Calculated properties

According to GGA-PBEsol, TaW6 (C2/m) has a density of states within about 0.2 eV of the Fermi level of 0.379 states/eV per atom. According to r²SCAN, zinc-blende GaAs (F-43m) (remark: doubtful: it includes the strain energy of another functional's geometry) has an energy of formation of -0.5 eV per atom. Experiment gives it a formation enthalpy of -71 kJ/mol (298 K).